Task: estimate the rev-vdW-DF2//r²SCAN+rVV10 result for the reaction O-Si(OMe)3* + H2O → O-Si(OH)(OMe)2* + MeOH (co-reactant's ligand exchange; following O-H* + Si(OMe)4 → O-Si(OMe)3* + MeOH; the grafted Si is bonded to one O of the surface) on a-SiO₂ with 4.1 OH/nm² (in-plane supercell area 1.45 nm²) (remark: r2SCAN+rVV10 missed its lab check on barriers; a higher saddle may lie on the way; one patch of a glass that a learned potential made).
Answer: activation barrier relative to the adsorbed state 0.98 eV, transition state energy with respect to the isolated reactants 0.54 eV and reverse barrier height with respect to the products in their adsorbed state 0.60 eV